Calculated properties

1. PdBe₂ (Fd3̄m): r2SCAN net moment 0.00 μB/atom
2. La₃CuN₃ (P4/mmm): r2SCAN net moment 0.00 μB/atom
3. Ni₄InSb (Cmcm): r2SCAN net moment 0.00 μB/atom
4. ScAg₃Zn₈ (P3m1): r2SCAN net moment 0.00 μB/atom
5. Ag2PbTeS2 (Imm2): r²SCAN+rVV10 net moment 0.00 μB/atom
6. trirutile-type Bi₂MgO₆: r2SCAN net moment 0.00 μB/atom
7. beta-Zn2P2O7 (C2/m): HSE06 net moment 0.00 μB/atom
8. γ-LiFeO₂: r²SCAN+U net moment 0.00 μB/atom
9. L12 Pd3Sn (Pm-3m): r²SCAN+rVV10 net moment 0.00 μB/atom
10. ReTeSe (F4̄3m): r2SCAN net moment 0.00 μB/atom
11. K₂GeTeO₆ (R3): HSE06 net moment 0.00 μB/atom
12. La₄Al₂O₉ (P2₁/c): HSE06 net moment 0.00 μB/atom
13. La₁₂Ni₂₃Rh₃₆Au (P6̄m2): r2SCAN net moment 0.00 μB/atom
14. Sr₅Ag₂ (C2/c): r2SCAN net moment 0.03 μB/atom
15. Y₆Bi₁₇CoO₃₆ (P1): r2SCAN (remark: the magnetic order is undecided) net moment 0.07 μB/atom
16. Mo₁₆Ni₃₁Sn (Fmm2): r2SCAN net moment 0.00 μB/atom
17. Er₃Ni₇Be₂ (R3̄m): r2SCAN (remark: 4f moments left out) net moment 0.00 μB/atom
18. TiVMo₂ (Fm3̄m): r2SCAN net moment 0.00 μB/atom
19. ZrTe (P4/nmm): r2SCAN net moment 0.00 μB/atom
20. InSiTe₃ (P6₃/mcm): r²SCAN+rVV10 net moment 0.00 μB/atom
21. Li₂MgSiO₄ (Pc): r²SCAN+rVV10 net moment 0.00 μB/atom
22. CsSbO₃ (R3̄): r²SCAN+rVV10 net moment 0.00 μB/atom
23. La₄Mg₃O₉ (Cc): r2SCAN net moment 0.00 μB/atom
24. Cu8Ti15RuO40 (P1): HSE06 (remark: the magnetic order is undecided) net moment 0.03 μB/atom